Simulation summary

Nb2TiTa2C5 [R3m]
functional: PBEsol
formation energy: -0.73 eV per atom

NbHfS$_4$ [C2/m]
functional: TM
remark: doubtful: it includes the strain energy of another functional's geometry
formation energy: -1.36 eV per atom

WHfO4 [P4/nbm]
functional: r2SCAN
remark: doubtful: it includes the strain energy of another functional's geometry
formation energy: -2.67 eV per atom

C$_{24}$H$_{15}$F$_6$O$_8$NS$_8$ [P$\bar{1}$]
functional: r2SCAN+D3(BJ)
formation energy: -0.27 eV per atom